Calculations on F<sub>2</sub>H<sub>2</sub>OV<sub>2</sub> (C2/c) with PBEsol (remark: doubtful: the cell and its end members may not have kept one structure) yield a ΔH<sub>mix</sub> relative to V<sub>2</sub>OF<sub>4</sub> (C2/c) and V<sub>2</sub>OH<sub>4</sub> (C2/c) of 147.6 meV per atom.